Simulation summary

compound; symmetry; theory; c44 [GPa]; polycrystalline Poisson's ratio ν (Hill average); aggregate compressional wave velocity VP [km/s]; transverse sound velocity vt of the polycrystalline aggregate [km/s]; θD^el [K]
Hf3TiCN3; I4mm; MACE-MPA-0 (machine-learned potential); 163.3; 0.242; 6.717; 3.919; 575.9